HSE06-D3(BJ)//r2SCAN+rVV10 run on bare α-quartz SiO2(0001), closed by siloxane bridges, reaction Hf(NEtMe)4 → Hf(NEtMe)3* + NEtMe* (dissociative adsorption), 1.44 nm² cell (remark: not checked against measurements; may be largely strain) finished: ΔE_rxn from the separated reactants to the product = 2.23 eV
optB88-vdW//rev-vdW-DF2 run on surface reaction SiH2OH_ads → SiHOH_ads + H_ads on single-crystal Ru(0001) (remark: not checked against measurements; a bond is so stretched that an adsorbate may be little more than its pieces) finished: energy of reaction with all species adsorbed separately = -0.32 eV
r2SCAN+rVV10//rev-vdW-DF2 run on the reaction cyclo[CH(O)CHCHCHCH]* → (Cp)* + O* on Mo(111) (remark: not checked against measurements) finished: energy of reaction with all species adsorbed separately = -1.45 eV
rev-vdW-DF2//r2SCAN+rVV10 run on pristine Cu(111), reaction Hf(NMe2)4 → C8H23HfN4* + H* (by C-H scission; Hf(NMe2)4 = tetrakis(dimethylamido)hafnium) at a full inhibitor layer of CF3COOH (bound by CF3COOH → C2O2F3* + ½ H2; 6.1 per nm²), 1.48 nm² cell (remark: not checked against measurements; a product has no bond to the surface, and might desorb; a surface atom is drawn up, over an unknown barrier; the inhibitors move aside, over an unknown barrier) finished: reaction energy from the separated reactants to the adsorbed products = 0.13 eV
RPBE//rev-vdW-DF2 run on reaction IrCp(CO)2* + O* → Ir(CO)2* + cyclo[CH(O)CHCHCHCH]* on Ir(211) (remark: this method puts whole depositions too far uphill; a pose with a barely broken bond is lower) finished: energy of reaction with all species adsorbed separately = -0.15 eV
optB88-vdW//rev-vdW-DF2 run on reaction Rh(acac)(cod)* + O* → Rh(cyclo[CH2CH2CHCHCH2CHCHCH])(acac)* + OH* on Rh(211), acac: acetylacetonate, cod: 1,5-cyclooctadiene (remark: this method puts whole depositions too far uphill) finished: energy of reaction with all species adsorbed separately = -1.37 eV
RPBE//rev-vdW-DF2 run on surface reaction Al(C2H5)F_ads → AlF_ads + C2H5_ads on Al3Ta(110), Al termination (remark: this method puts whole depositions too far uphill) finished: energy of reaction with all species adsorbed separately = 0.59 eV
rev-vdW-DF2//r2SCAN+rVV10 run on Si(111), with one Cl on each top Si atom, etch step (*Si)2SiCl2 + H(g) → (*Si)SiHCl2 + *Si• (H• breaking the Si-Si back bond; once the site has reacted with 1 Cl2), 1.15 nm² cell (remark: not checked against measurements; an adsorbed atom starts beneath the surface; includes the strain of a crowded layer; other bonds change too) finished: ΔE from the separated reactants to the product = -2.35 eV
rev-vdW-DF2 run on surface reaction C2H4_ads → CH2CH_ads + H_ads on tetragonal MoSi2(110) terminated by both Mo and Si atoms (remark: not checked against measurements) finished: energy of reaction with all species adsorbed separately = 0.22 eV
rev-vdW-DF2 run on the reaction CH3C(CH2)N* → CH3C(CH)N* + H* on Co(0001) (remark: not checked against measurements) finished: energy of reaction with all species adsorbed separately = -0.01 eV
optB88-vdW//rev-vdW-DF2 run on formation of SiH2CH3* and an adsorbed hydrogen atom from SiH3CH3* on silicon-terminated C49-type TiSi2(021) (Miller indices for a < c < b) (remark: not checked against measurements) finished: energy of reaction with all species adsorbed separately = -1.06 eV
RPBE//rev-vdW-DF2 run on the reaction SiBr3CH3* → SiBr2CH3* + Br* on Si-terminated tetragonal WSi2(112) (remark: not checked against measurements) finished: energy of reaction with all species adsorbed separately = -1.41 eV
RPBE//rev-vdW-DF2 run on surface dissociation step CH3CCHC* + * → CH2CCHC* + H* on Ni/Si-terminated NiSi(111) (remark: not checked against measurements) finished: energy of reaction with all species adsorbed separately = 0.41 eV